{"compound": "Al₅O₃N₃", "space_group": "Pmm2, orthorhombic", "method": "r2SCAN shifted to the HSE06 gap", "zero-frequency electronic refractive index": 1.79, "high-frequency relative permittivity": 3.21, "n(589 nm)": 1.82, "long-wavelength Δn": 0.014, "refractive-index anisotropy at 589 nm": 0.015, "ν_d": 49}
{"compound": "dysprosium silver zirconium sulfide DyAgZrS₄", "space_group": "Imma, orthorhombic", "method": "r2SCAN shifted to the HSE06 gap", "zero-frequency electronic refractive index": 2.68, "high-frequency relative permittivity": 7.16, "n(589 nm)": 3.00, "long-wavelength Δn": 0.059, "refractive-index anisotropy at 589 nm": 0.047, "direct absorption onset at α = 1 μm⁻¹ [eV]": 1.70}
{"compound": "RbIrF6", "space_group": "P-1", "method": "r2SCAN shifted to the HSE06 gap", "zero-frequency electronic refractive index": 1.66, "high-frequency relative permittivity": 2.76, "long-wavelength Δn": 0.042, "refractive-index anisotropy at 589 nm": 1.087, "direct absorption onset at α = 1 μm⁻¹ [eV]": 2.01, "computed onset–gap separation (E_onset − E_gap) [eV]": 0.03}
{"compound": "lead magnesium nickel fluoride PbMgNiF₆", "space_group": "P-31c, trigonal", "method": "r2SCAN+U shifted to the HSE06 gap", "zero-frequency electronic refractive index": 1.57, "high-frequency relative permittivity": 2.48, "n(589 nm)": 1.59, "long-wavelength Δn": 0.006, "refractive-index anisotropy at 589 nm": 0.006, "ν_d": 50}
{"compound": "BaNiC₂O₆", "space_group": "R-3m, rhombohedral", "method": "r2SCAN+U shifted to the HSE06 gap", "zero-frequency electronic refractive index": 1.71, "high-frequency relative permittivity": 2.93, "n(589 nm)": 1.73, "long-wavelength Δn": 0.190, "refractive-index anisotropy at 589 nm": 0.202, "ν_d": 55}
{"compound": "Ca4BiTe2I", "space_group": "I4/mmm", "method": "r2SCAN+rVV10 shifted to the HSE06 gap", "zero-frequency electronic refractive index": 2.59, "high-frequency relative permittivity": 6.69, "n(589 nm)": 2.99, "long-wavelength Δn": 0.017, "refractive-index anisotropy at 589 nm": 0.017, "direct absorption onset at α = 1 μm⁻¹ [eV]": 1.86}
{"compound": "MnP₂O₈", "space_group": "C2/c, monoclinic", "method": "r2SCAN+U shifted to the HSE06 gap", "zero-frequency electronic refractive index": 1.88, "high-frequency relative permittivity": 3.53, "n(589 nm)": 1.96, "long-wavelength Δn": 0.151, "refractive-index anisotropy at 589 nm": 0.178, "ν_d": 14}
{"compound": "C4H14Br2N2NiO6", "space_group": "P21/c", "method": "r2SCAN+U+rVV10 shifted to the HSE06 gap", "zero-frequency electronic refractive index": 1.67, "high-frequency relative permittivity": 2.80, "n(589 nm)": 1.69, "long-wavelength Δn": 0.035, "refractive-index anisotropy at 589 nm": 0.036, "ν_d": 47}